Simulation summary

hydroxylated (-111) face of monoclinic-phase HfO2 bearing 2.3 terminal and 2.3 bridging OH groups per square nanometer, O atom (in H2O2Zr; bonded to H and Zr) of the adsorbed product of the step O-H* + O-Zr(OH)3* → (O)2Zr(OH)2* + H2O (earlier: ZrCl4 binds at O-H and loses Cl as HCl, then H2O replaces the grafted group's Cl with OH, releasing HCl (three times)), coverage 0.76 per nm²; r2SCAN on r2SCAN+rVV10 geometries (remark: the product may have lower forms); ground-state Bader charge of O: -1.29 e; O Bader charge (core-hole state, incl. hole charge): -0.80 e; Bader electrons gained by the adsorbate upon core-hole creation (overestimates the charge transfer): 0.27
hexagonal La2O3(0001) hydroxylated to 10.0 OH groups/nm², surface O atom (bonded to H and La, and to Al of the adsorbate; 1.1 Å above the adsorbate-free surface's top heavy atom) beside the adsorbed product of the step O-H* + O-AlMe(OiPr)* → (O)2Al(OiPr)* + CH4 (earlier: AlMe2(OiPr) monomer binds at O-H and loses Me as CH4), coverage 0.83 per nm²; r2SCAN on r2SCAN+rVV10 geometries (remark: one of several forms of this termination; the surface is metastable, as it has a lower form; the product may have lower forms); ground-state Bader charge of O: -1.42 e